According to r2SCAN, lithium tin bromide (LiSnBr$_{3}$) (No. 11) (+3.38% shear strain between [100] and [010]) has a strain energy of 0.095 meV atom⁻¹ and a shear component of the stress tensor of 0.035 GPa.
According to PBEsol, Ca1 S4 Se1 Zn4 (No. 160) has a mean atomic volume of 22 Å³ per atom.
According to PBEsol, the Cu-Zn-Al compound Cu$_{4}$Zn$_{3}$Al (No. 139) has a ΔH$_{f}$ of -0.1 eV atom⁻¹.
At the HSE06 level, Al4 P3 Sb1 (No. 38) (+2% uniaxial strain along [100], other dimensions held) shows a calculated bandgap energy of 1.2 eV.
According to PBEsol, scandium tungsten nitride (ScWN$_{3}$) (No. 11) has a ΔH$_{f}$ of -1.0 eV atom⁻¹.
At the LDA level, lanthanum lutetium sulfide (La$_{3}$LuS$_{4}$) (No. 65) shows a calculated bandgap energy of 0.0 eV.
At the PBEsol level, lithium technetium fluoride (LiTcF$_{6}$) (No. 225) shows a mean atomic volume of 15 Å³ per atom.
According to PET-OMat-S (machine-learned potential), the Ta-Nb-V compound Ta$_{4}$Nb$_{3}$V (No. 123) has a bulk modulus K of 177 GPa.
At the r2SCAN level, Ni3AuSn2 (P6/mmm) (on the lattice of Ni3InSn2) shows a mean nearest-neighbor separation of 2.612 Å and an average distance from the Au site to its 6 nearest neighbors of 2.639 Å.
According to HSE06, F6 Ge1 Hg1 (No. 148) has an elastic stiffness coefficient c$_{33}$ of 44.65 GPa, an elastic stiffness coefficient c$_{44}$ of 20.12 GPa, a Poisson's ratio ν$_{H}$ in the Hill approximation of 0.203, a polycrystalline longitudinal sound velocity of 2.449 km s⁻¹, a S-wave velocity of the polycrystalline material of 1.496 km s⁻¹ and a Debye temperature derived from elastic moduli of 200.9 K.
According to PBE0-1/3, Ge3 S1 Se1 Te1 (No. 8) (remark: doubtful: it relaxed to a cell whose proportions differ from the given one's by over 8%) has a calculated bandgap energy of 1.5 eV.
At the rVV10 level, Ge1 S3 Sn1 Te1 (No. 156) (-0.5% biaxial strain in the (0001) plane) shows a mean atomic volume of 24 Å³ per atom.
According to HSE12, anti-ThCr2Si2-type Gd$_{2}$BiO$_{2}$ has a calculated bandgap energy of 0.0 eV.
At the SevenNet-l3i5 (machine-learned potential) level, full-Heusler HfPd$_{2}$Sn (-1.6% biaxial strain in the (001) plane) shows a mean atomic volume of 18 Å³ per atom.
According to SevenNet-l3i5 (machine-learned potential), strontium zirconium titanium nitride (Sr$_{2}$ZrTiN$_{4}$) (No. 99) has a lowest zone-centre optic mode frequency (negative when imaginary) of 92.18 cm^-1.
According to HSE06, Ge1 O6 Pb3 (No. 148) (on the lattice of Pb3SnO6) has a calculated bandgap energy of 0.8 eV.
According to SevenNet-l3i5 (machine-learned potential), W6MoRh (Cmmm) has a polycrystalline shear modulus in the Voigt-Reuss-Hill approximation of 80.52 GPa, an E$_{Hill}$ of 221.1 GPa, a Poisson's ratio ν$_{H}$ in the Hill approximation of 0.372, a polycrystalline longitudinal sound velocity of 4.843 km s⁻¹, a S-wave velocity of the polycrystalline material of 2.183 km s⁻¹ and a Debye temperature derived from elastic moduli of 290.9 K.
At the PBEsol level, the Zr-Co compound Zr$_{3}$Co (No. 63) (remark: without LO-TO splitting) shows a top zone-centre optical mode of 220 cm^-1.
At the PET-OMat-S+D3(BJ) (machine-learned potential) level, silver mercury aluminum telluride (AgHg$_{2}$AlTe$_{4}$) (No. 121) (remark: without LO-TO splitting) shows a top zone-centre optical mode of 303 cm^-1.
At the DSH level, CdHg2Zn2S5 (I-4m2) shows a calculated bandgap energy of 1.9 eV.
According to mBEEF, strontium barium sulfide (Sr$_{4}$BaS$_{5}$) (No. 139) has a mean atomic volume of 29 Å³ per atom.
According to HSE06, the Ti-Ni-Pd compound Ti$_{2}$NiPd (No. 99) has a mean atomic volume of 15 Å³ per atom.
According to r2SCAN+D3(BJ), Mg1 Se3 Si1 (No. 148) has a ΔH$_{f}$ of -0.7 eV atom⁻¹.
At the RPA@r2SCAN level, KNbTe2 (P-6m2) shows a ΔH$_{f}$ of -0.8 eV atom⁻¹.
According to HSE12s+SOC, Ti4AuSiN2 (P-6m2) has a calculated bandgap energy of 0.0 eV.
At the PBEsol level, Ge1 O4 Zn2 (No. 74) (remark: doubtful: two programs disagree under PBEsol) shows a calculated bandgap energy of 1.0 eV. When Ge1 O4 Zn2 (R-3) is measured, the band gap is 4.9 eV (300 K).
According to r2SCAN, Cs1 Lu1 Se1 Te1 (No. 160) has an electron band mass of 0.46 m₀.
According to PET-MAD-S 1.6+D3(BJ) (machine-learned potential), Rb2AgAuTe2 (P-6m2) has an elastic stiffness coefficient c$_{44}$ of 14.47 GPa, a Poisson's ratio ν$_{H}$ in the Hill approximation of 0.261, a polycrystalline longitudinal sound velocity of 2.946 km s⁻¹, a S-wave velocity of the polycrystalline material of 1.675 km s⁻¹ and a Debye temperature derived from elastic moduli of 172.9 K.
According to r2SCAN, C1 Ge5 Sn2 (No. 35) (-0.8% biaxial strain in the (100) plane) has a calculated bandgap energy of 0.0 eV.
At the WC level, InGaAl2Sb4 (C2/m) shows a DOS near E$_{F}$ (about ±0.4 eV) of 0.517 states/eV per atom.
According to AM05, the V-Zn-Ga compound VZnGa$_{2}$ (No. 123) has a mean atomic volume of 14 Å³ per atom.
According to rVV10, Br2 Cl1 I1 (No. 12) (+1.5% biaxial strain in the (001) plane) (remark: doubtful: it relaxed to a cell whose proportions differ from the given one's by over 8%) has a lowest zone-centre optic mode frequency (negative when imaginary) of 26.95 cm^-1.